BaCa2Mg (P4/mmm) by DFT-HSE06 => density of states within about 0.4 eV of the Fermi level 1.000 states/eV per atom
monoclinic BaCa4Te3Se2 (Cm) by AK13 (remark: doubtful) => mean electron effective mass 0.52 m_e